## single N-for-O substitution in an amorphous oxide with cation composition In:Ga:Zn = 3:1:2
HISS results
remark: a learned potential made the glass; not checked against measurements, and a related check on crystals missed; a single hole may be bound too weakly
standard deviation over sites of the transition level (+1/0): 0.60 eV
standard deviation over sites of the transition level (0/-1): 0.62 eV
standard deviation over sites of the transition level above valence band (+1/0): 0.59 eV
standard deviation over sites of the transition level above valence band (0/-1): 0.65 eV